SnPbS2 (tin lead sulfide) in No. 164 was studied in r2SCAN+rVV10, where its near-Fermi-level density of states (DOS, window half-width ≈ 0.4 eV) equals 0.090 states/eV per atom.
intermetallic Ti3Bi in No. 194 was studied in DFT-HSE06, where its near-Fermi-level density of states (DOS, window half-width ≈ 0.4 eV) equals 0.953 states/eV per atom and its maximum phonon frequency at Γ (simulation cell) equals 265.6 cm^-1.
Within optB88-vdW, ordered Hf0.5Ti0.5Se2 in No. 31 (constrained to the HfTiS4 lattice) is found to have a near-Fermi-level density of states (DOS, window half-width ≈ 0.4 eV) of 0.308 states/eV per atom.
Within r2SCAN+SOC, YScW10 in C2/m is found to have a near-Fermi-level density of states (DOS, window half-width ≈ 0.4 eV) of 0.601 states/eV per atom.
Within DFT-r2SCAN, ZrTaC2 (zirconium tantalum carbide) in No. 164 is found to have a near-Fermi-level density of states (DOS, window half-width ≈ 0.4 eV) of 0.237 states/eV per atom.
Mn4Rh4BiSb3 (manganese rhodium bismuth antimonide) in No. 215 was studied in DFT-HSE06, where its near-Fermi-level density of states (DOS, window half-width ≈ 0.4 eV) equals 0.507 states/eV per atom, its spin polarisation near the Fermi level equals -1.94 %, its maximum phonon frequency at Γ (simulation cell) equals 209.6 cm^-1, its max. atomic spin moment ms equals 4.362 μ_B and its ΔE_mix vs. F-43m MnRhSb and F-43m MnRhBi equals 1.536 meV/atom.
Within DFT-PBEsol, A15 Nb3Rh is found to have a near-Fermi-level density of states (DOS, window half-width ≈ 0.4 eV) of 0.911 states/eV per atom, a shear modulus (VRH average) of 92.71 GPa, a Young's modulus E in the Hill approximation of 243.9 GPa, an elastic tensor component C11 of 411.6 GPa, an elastic tensor component C12 of 124.0 GPa and an elastic tensor component C44 of 68.59 GPa.
Within DFT-HSE06, ordered Sr0.25Ca0.75AuSb in No. 42 is found to have a near-Fermi-level density of states (DOS, window half-width ≈ 0.4 eV) of 0.198 states/eV per atom.
Within r2SCAN+SOC, ScVF6 (scandium vanadium fluoride) in No. 225 (remark: doubtful: the run may have ended in a false, metastable or unconverged electronic or spin state) is found to have a near-Fermi-level density of states (DOS, window half-width ≈ 0.4 eV) of 0.498 states/eV per atom.
ordered NbNiSi0.25Ge0.75 in No. 107 (uniaxially strained by +1.5% along [110]) was studied in DFT (LDA), where its near-Fermi-level density of states (DOS, window half-width ≈ 0.4 eV) equals 0.728 states/eV per atom.
Within TM, ZrWSn2S8 (zirconium tungsten tin sulfide) in No. 12 is found to have a near-Fermi-level density of states (DOS, window half-width ≈ 0.4 eV) of 0.377 states/eV per atom.
intermetallic FePtNi10 in No. 12 was studied in r2SCAN+rVV10, where its near-Fermi-level density of states (DOS, window half-width ≈ 0.4 eV) equals 0.950 states/eV per atom, its spin polarisation near the Fermi level equals -69.59 % and its max. atomic spin moment ms equals 3.248 μ_B.